DFT results

- Ti2MoAlN2 [Imm2]: r2SCAN (remark: without LO-TO splitting) highest zone-center phonon 674 cm⁻¹
- BeCd2Te3 [P3m1], -2.4% biaxial strain in the (0001) plane: PBEsol energy relative to the unstrained cell 8.362 meV/atom, mean in-plane stress, positive in tension -1.907 GPa
- ZrPdAl2 [Cmcm]: LDA (VWN) density of states within about 0.2 eV of the Fermi level 0.441 states/eV per atom
- NaCdClBr2 [P21/m]: HSE06 computed band gap 4.38 eV